[r2SCAN+rVV10] Ru(0001), with a quarter layer of O in hcp hollows (2×2), band of the antisymmetric Ru-O stretch of O bonded to C and three Ru (one mode per cell) at the reacting site after the step MeOH → OMe* + H* (MeOH dissociates at a bond to H), 1.0 nm² cell (remark: not checked against measurements; the product may have lower forms): infrared intensity (per cell, field normal to the surface) = 0.2 km/mol
[binary-encounter-Bethe (BEB) theory on G0W0 levels//ωB97X-D3(BJ)] gaseous SiF3(OSiH3), name: trifluoro(siloxy)silane (remark: not checked against measurements): electron energy at the peak of the ionization cross section = 96 eV